Computed values

open-framework Si (Si24), As substitutional by derived from HSE06, and from a hydrogen-like model (on r2SCAN's band mass), and from the study of a defect (r2SCAN, against HSE06's band edges) => formation energy of ionized As with the Fermi level at the conduction band minimum 0.84 eV